Q: What does HSE06 give for a neutral native nickel interstitial in Ba2La2NiO12Te2 (#148) (38-atom supercell, elemental reference states) (remark: doubtful: it includes the strain energy of another functional's geometry)?
A: The formation energy is 3.2 eV.

Task: estimate the PBEsol result for a neutral gold vacancy defect (4-fold site) in Al4Au3MgSr2 (#115) (30-atom supercell, elemental reference states).
Answer: formation energy 2.5 eV

Task: estimate the r²SCAN+D3(BJ) result for a neutral La vacancy in La2PbI2 (R-3m) (35-atom cell, from the pure elements).
Answer: formation energy 4.4 eV

Q: What does HSE06 give for a neutral Zn vacancy (site 2 of 3) in MgZn7O8 (I-42m) (32-atom cell, from the pure elements) (remark: doubtful: it includes the strain energy of another functional's geometry)?
A: The formation energy is 6.5 eV.

Q: What does r²SCAN+rVV10 give for a neutral In-on-Zr antisite (14-fold site) in Zr6MnIn2 (P-62m) (27-atom cell, from the pure elements)?
A: The formation energy is 0.0 eV.

Q: What does PBEsol+D3(BJ) give for a neutral Te vacancy (site 5 of 5) in Bi3SbSTe5 (Cm) (30-atom cell, from the pure elements) (remark: doubtful: it includes the strain energy of another functional's geometry)?
A: The formation energy is 2.3 eV.

Task: estimate the MS2 result for a neutral gold-on-calcium antisite defect in AlAuCa (#157) (27-atom supercell, elemental reference states) (remark: doubtful: it includes the strain energy of another functional's geometry).
Answer: formation energy 1.3 eV

Q: What does r2SCAN give for a neutral Sn vacancy in MnSn2SbO8 (Cmmm) (24-atom cell, from the pure elements)?
A: The formation energy is 8.9 eV.

Task: estimate the AM05 result for a neutral Al-on-Nb antisite in Ta2NbAl9 (I4/mmm) (48-atom cell, from the pure elements) (remark: doubtful: it includes the strain energy of another functional's geometry).
Answer: formation energy 3.1 eV

Task: estimate the r²SCAN+rVV10 result for a neutral gallium-on-phosphorus antisite defect (next to 3 B) in B3GaN2P2 (#8) (32-atom supercell, elemental reference states).
Answer: formation energy 1.4 eV

Task: estimate the MS0 result for a neutral Sb-on-Ag antisite (6-fold site) in LaAg3Sb2 (P-3m1) (36-atom cell, from the pure elements) (remark: doubtful: it includes the strain energy of another functional's geometry).
Answer: formation energy 1.3 eV

Q: What does r2SCAN give for a neutral tantalum-on-aluminum antisite defect (next to 8 Al, 3 Mo and 1 Ta) in Al9MoNbTa (#8) (36-atom supercell, elemental reference states)?
A: The formation energy is 1.9 eV.

Task: estimate the r2SCAN result for a neutral sulfur vacancy defect (next to 3 Cr) in Cr3S8Ta (#166) (24-atom supercell, elemental reference states).
Answer: formation energy 0.9 eV

Task: estimate the PET-OMat-S (machine-learned potential) result for a neutral aluminum-on-cobalt antisite defect in Al4CoTi (#38) (36-atom supercell, elemental reference states).
Answer: formation energy 0.9 eV

Q: What does r²SCAN+rVV10 give for a neutral Co vacancy (site 1 of 2) in IrCo2Ni (I-4m2) (32-atom cell, from the pure elements) (remark: doubtful: it includes the strain energy of another functional's geometry)?
A: The formation energy is 2.0 eV.

Task: estimate the r²SCAN-L result for a neutral actinium vacancy defect in actinium oxychloride (AcOCl) (#129) (24-atom supercell, elemental reference states).
Answer: formation energy 13.5 eV

Q: What does PBEsol give for a neutral indium-on-arsenic antisite defect (site 2 of 4) in AlAs4In5Sb2 (#156) (36-atom supercell, elemental reference states)?
A: The formation energy is 2.2 eV.

Q: What does OFR2 give for a neutral gallium vacancy defect (5-fold site) in CaGa3Ir (#107) (25-atom supercell, elemental reference states) (remark: doubtful: it includes the strain energy of another functional's geometry)?
A: The formation energy is 1.6 eV.

Task: estimate the MACE-MPA-0 (machine-learned potential) result for a neutral yttrium-on-palladium antisite defect (site 3 of 4) in Nb2Pd9Y (#139) (24-atom supercell, elemental reference states).
Answer: formation energy 1.0 eV

Q: What does HSE06 give for a neutral germanium vacancy defect (site 3 of 11) in Ge11Si (#6) (supercell size: 48 atoms, chemical potential limit: Si-rich) (remark: doubtful: it includes the strain energy of another functional's geometry)?
A: The formation energy is 3.3 eV.

Task: estimate the rev-vdW-DF2 result for a neutral selenium vacancy defect (next to 3 Ta) in S2Se2TaW (#156) (24-atom supercell, elemental reference states).
Answer: formation energy 2.4 eV

Task: estimate the HSE06 result for a neutral nitrogen vacancy defect (site 5 of 8) in Al5In3N8 (#8) (48-atom supercell, elemental reference states) (remark: doubtful: it includes the strain energy of another functional's geometry).
Answer: formation energy 2.5 eV

Q: What does r2SCAN give for a neutral Te-on-Rh antisite in KRhTe2 (R-3m) (28-atom cell, from the pure elements)?
A: The formation energy is 2.3 eV.

Q: What does HSE06 give for a neutral native molybdenum interstitial in CaMo6Te6 (#174) (26-atom supercell, elemental reference states) (remark: doubtful: it includes the strain energy of another functional's geometry)?
A: The formation energy is 3.2 eV.

Q: What does PBEsol give for neutral interstitial nitrogen in Ir3W2Zn (#123) (24-atom supercell, elemental reference states)?
A: The formation energy is 0.7 eV.

Q: What does r²SCAN+D3(BJ)-ATM give for neutral interstitial oxygen in La4Pt (#87) (25-atom supercell, elemental reference states)?
A: The formation energy is -5.7 eV.

Q: What does HSE06 give for a neutral bromine-on-thallium antisite defect in Br4PdTl2 (#123) (28-atom supercell, elemental reference states)?
A: The formation energy is 3.8 eV.

Q: What does TPSS give for a neutral cadmium vacancy defect in BeCdSe2 (#115) (32-atom supercell, elemental reference states) (remark: doubtful: it includes the strain energy of another functional's geometry)?
A: The formation energy is 2.3 eV.

Q: What does PBEsol give for a neutral yttrium vacancy defect in AgPdY2 (#123) (32-atom supercell, elemental reference states)?
A: The formation energy is 1.9 eV.

Q: What does MACE-MPA-0 (machine-learned potential) give for a neutral selenium-on-bismuth antisite defect (site 1 of 2) in Bi4Pb7Se13 (#2) (48-atom supercell, elemental reference states)?
A: The formation energy is 1.6 eV.

Q: What does r²SCAN+D3(BJ) give for neutral interstitial carbon in B2BaLaPt8 (#191) (36-atom supercell, elemental reference states)?
A: The formation energy is 3.0 eV.

Q: What does HSE06 give for a neutral lithium-on-molybdenum antisite defect in O3-LiMoO2 (28-atom supercell, elemental reference states) (remark: doubtful: it includes the strain energy of another functional's geometry)?
A: The formation energy is -3.6 eV.